First-principles data

1. ordered Ga₂Se₀.₅S₂.₅ (P1): PBE+D4 (remark: doubtful: it includes the strain energy of another functional's geometry) energy of mixing from Ga2Se3 and Ga2S3 in the Cc structure 4.197 meV/atom